{"formula": "ZnInGaO4 (indium gallium zinc oxide)", "sg": "R3m", "case": "interstitial O (O_i)", "xc": "DD-RSH-CAM", "(+/0) level relative to the valence band maximum [eV]": 2.19, "(+/0) level's depth below the conduction band minimum [eV]": 2.28, "(0/2-) level relative to the valence band maximum [eV]": 3.83, "(0/2-) level's depth below the conduction band minimum [eV]": 0.64}